Calculated properties

DFT-HSE06 predicts that ZrCo4Ge6 [I-42m] (remark: doubtful: it includes the strain energy of another functional's geometry) has an enthalpy of formation of -0.1 eV atom⁻¹. MS1 gives a neutral B interstitial in Co₂AuSe₄ [I4₁/amd, tetragonal] (28-atom cell) an average DOS within approximately ±0.4 eV of the Fermi level of 0.281 states/eV per atom. DFT-PBEsol predicts that a neutral vacancy on the Sr sublattice (18-fold site) in SrPt₅Sb [P-1, triclinic] (42-atom cell, from the pure elements) has a formation enthalpy of 4.3 eV. DFT-r2SCAN predicts that Sn at the Se position in wurtzite cadmium selenide (1 in 18) has a total spin magnetic moment of the cell of 2 μ_B and a largest on-site spin moment of 0.487 μ_B.